Simulation summary

BLYP run on La3IrSn3Ge2 (P-62m), (10-10) face, 13.2 Å thick film (remark: doubtful: it includes the strain energy of another functional's geometry) finished: surface formation energy = 0.34 J/m²
r2SCAN+rVV10 run on VCr (Fd-3m), (111) surface, 13.3 Å film finished: surface formation energy = 3.79 J/m²
PET-OMAD-S (machine-learned potential) run on ordered Hf0.5Ti0.5Si2 (F222), (1 1 0) face, 8.4 Å thick film finished: surface formation energy = 2.24 J/m²
PET-OMat-S (machine-learned potential) run on NbW3Mo2 (Imma), (1 1 0) face, 8.1 Å thick film finished: surface formation energy = 3.31 J/m²
HSE06 hybrid DFT run on CdSiN2 (Pna21), (010) surface, 6.7 Å film finished: surface formation energy = 1.80 J/m²
WC run on Ti2Rh (I4/mmm), (0 0 1) face, 19.4 Å thick film (remark: doubtful: it includes the strain energy of another functional's geometry) finished: surface formation energy = 2.81 J/m²
DFT-LDA run on Mg3AgCu2 (P4/mmm), (1 1 0) face, 4.4 Å thick film (remark: doubtful: it includes the strain energy of another functional's geometry) finished: surface formation energy = 1.02 J/m²
r2SCAN+D3(BJ) run on Sc6Se5S (C2/m), (0 1 0) face, 17.1 Å thick film finished: surface formation energy = 1.08 J/m²
HSE06 hybrid DFT run on LaZn4 (Cmcm), (1 0 0) face, 12.5 Å thick film (remark: doubtful: it includes the strain energy of another functional's geometry) finished: surface formation energy = 1.05 J/m²
r2SCAN meta-GGA run on Fr2TaOCl5 (I4mm), (1 0 0) face, 3.5 Å thick film finished: surface formation energy = 0.13 J/m²
PET-MAD-S 1.6 (machine-learned potential) run on ZnPbF6 (R-3), (10-10) face, 7.6 Å thick film finished: surface formation energy = 0.72 J/m²
r2SCAN meta-GGA run on Ta8Au (I4/mmm), (0 0 1) face, 5.1 Å thick film finished: surface formation energy = 2.92 J/m²
HSE06 hybrid DFT run on Ta4Pd (Fmmm), (0 1 0) face, 4.5 Å thick film (remark: doubtful: it includes the strain energy of another functional's geometry) finished: surface formation energy = 2.41 J/m²
r2SCAN meta-GGA run on Zn2In3 (P4/mbm), (101) surface, 12.6 Å film finished: surface formation energy = 0.47 J/m²
DFT-LDA run on Bi3GaO6 (P2_1/c), (0 0 1) face, 8.1 Å thick film (remark: doubtful: it includes the strain energy of another functional's geometry) finished: surface formation energy = 1.00 J/m²
r2SCAN meta-GGA run on ZrTa2WC4 (I-4m2), (1 0 0) face, 6.7 Å thick film finished: surface formation energy = 1.50 J/m²